First-principles data

At the MACE-MPA-0 (machine-learned potential) level, the (100) surface of Rh2CoSe6 (C2/m) (9.1 Å film) shows a γ_surf of 0.47 J/m^2. According to HISS, the (010) CdPb3SeTe3 surface (#8) (t_film = 4.4 Å) (remark: doubtful: it includes the strain energy of another functional's geometry) has a γ_surf of 0.15 J/m^2. At the r2SCAN level, the (010) BiMoTi4 surface (#12) (t_film = 6.8 Å) shows a γ_surf of 1.91 J/m^2. According to PBEsol, the (11-20) Mo2TiSiC4 surface (#156) (t_film = 6.6 Å) has a γ_surf of 2.04 J/m^2. According to PET-OMat-S (machine-learned potential), the (010) Ag3Au3Mg2 surface (#71) (t_film = 9.6 Å) has a γ_surf of 0.68 J/m^2. At the PBEsol level, the (110) surface of NaTaN2 (I-42d) (3.8 Å film) shows a γ_surf of 1.90 J/m^2. According to PET-OMat-S (machine-learned potential), the (11-20) ZrHf2SiC4 surface (#156) (t_film = 7.0 Å) has a γ_surf of 1.52 J/m^2. According to MS-B86bl, the (110) surface of TiTaNbIr (F-43m) (11.2 Å film) (remark: doubtful: it includes the strain energy of another functional's geometry) has a γ_surf of 2.54 J/m^2. At the r2SCAN level, the (110) PdCoTi2 surface (#123) (t_film = 4.0 Å) (remark: doubtful) shows a γ_surf of 1.88 J/m^2. According to r2SCAN+rVV10, the (100) Ca2SrBaSb2O surface (#107) (t_film = 7.2 Å) has a γ_surf of 1.10 J/m^2. At the PBEsol level, the (110) SnNb2Ti surface (#216) (t_film = 9.3 Å) shows a γ_surf of 1.87 J/m^2. According to PET-OMat-S (machine-learned potential), the (100) CrV5 surface (#65) (t_film = 10.4 Å) has a γ_surf of 2.52 J/m^2. According to r2SCAN, the (001) TlO4Br surface (#62) (t_film = 7.6 Å) has a γ_surf of 0.12 J/m^2. According to r2SCAN, the (100) surface of Au2Cu8Si (C2/m) (19.0 Å film) has a γ_surf of 1.46 J/m^2. At the PET-OMAD-S (machine-learned potential) level, the (101) ordered Sn0.5Ge0.5Se2 surface (#112) (t_film = 5.0 Å) shows a γ_surf of 0.08 J/m^2. According to SevenNet-l3i5 (machine-learned potential), the (110) surface of Sc5Co4Cu (P4/mmm) (8.7 Å film) has a γ_surf of 1.03 J/m^2. At the MACE-MPA-0 (machine-learned potential) level, the (10-10) Sn7In2 surface (#162) (t_film = 4.9 Å) (remark: doubtful: the cells may differ in a second way, such as a distortion that only some of them made, so their differences needn't come from the stated change) shows a γ_surf of 0.32 J/m^2. At the r2SCAN level, the (11-20) Fe2LaSi surface (#160) (t_film = 5.9 Å) (remark: doubtful: it includes the strain energy of another functional's geometry) shows a γ_surf of 1.48 J/m^2. At the MS-B86bl level, the (001) AlPd4 surface (#198) (t_film = 13.2 Å) (remark: doubtful: it includes the strain energy of another functional's geometry) shows a γ_surf of 1.67 J/m^2. According to r2SCAN, the (010) Au4Ba3 surface (#71) (t_film = 11.7 Å) has a γ_surf of 0.60 J/m^2. At the HISS level, the (10-10) Al3CuAu2Hf3 surface (#189) (t_film = 11.6 Å) (remark: doubtful: it includes the strain energy of another functional's geometry) shows a γ_surf of 2.17 J/m^2. According to r2SCAN+D3(BJ), the (110) AlZnCuPd surface (#99) (t_film = 6.4 Å) has a γ_surf of 1.68 J/m^2. At the SevenNet-l3i5 (machine-learned potential) level, the (100) Al2PdZr2 surface (#127) (t_film = 9.7 Å) shows a γ_surf of 1.41 J/m^2. At the PBEsol level, the (10-10) GaSc3 surface (#194) (t_film = 10.7 Å) shows a γ_surf of 1.45 J/m^2.